Simulation summary

crystal, space group, method, remark, calculated Eg [eV]
stannite Cu2HgSiTe4, I-42m, PBEsol, doubtful: the gap is so narrow that the bands may be crossed or inverted, 0.03